{"compound": "cubic Ti3Si", "space_group": "Fm-3m", "method": "hybrid DFT (HSE06)", "N(E) within ~0.2 eV of EF [states/eV per atom]": 0.313, "spin polarisation near the Fermi level [%]": -36.17, "highest spin moment of any atom [μ_B]": 1.504}
{"compound": "trigonal Zr6Ge2N", "space_group": "P-31m", "system": "+1% equibiaxial strain in (11-20)", "method": "MS-B86bl", "N(E) within ~0.2 eV of EF [states/eV per atom]": 0.788}
{"compound": "Hf5Pd", "space_group": "Cmmm", "system": "+1% uniaxial strain along [100], other dimensions held", "method": "DFT (r2SCAN)", "N(E) within ~0.2 eV of EF [states/eV per atom]": 1.133, "strain energy per atom [meV atom⁻¹]": 1.296, "axial stress under uniaxial loading (tensile positive) [GPa]": 1.964}
{"compound": "hexagonal Hf2Zr2Al3", "space_group": "P6/mmm", "system": "+1% equibiaxial strain in (0001)", "method": "DFT (LDA)", "N(E) within ~0.2 eV of EF [states/eV per atom]": 0.534}
{"compound": "rhombohedral Ba4O3", "space_group": "R-3m", "system": "pressurized to 1 GPa", "method": "optB88-vdW", "N(E) within ~0.2 eV of EF [states/eV per atom]": 0.356}
{"compound": "tetragonal HfTiSi", "space_group": "P4/nmm", "method": "DFT (r2SCAN)", "N(E) within ~0.2 eV of EF [states/eV per atom]": 0.747}
{"compound": "orthorhombic Ti3Cu2NiGa2Al", "space_group": "Amm2", "method": "DFT (PBEsol)", "N(E) within ~0.2 eV of EF [states/eV per atom]": 0.646}
{"compound": "Ag", "system": "-0.75% equibiaxial strain in (110)", "method": "SCC-DFTB (tight binding)", "N(E) within ~0.2 eV of EF [states/eV per atom]": 0.336, "average vF [10⁵ m/s]": 11.71, "strain energy per atom [meV atom⁻¹]": 0.745, "average in-plane stress (σxx + σyy)/2 (tensile > 0) [GPa]": -0.872}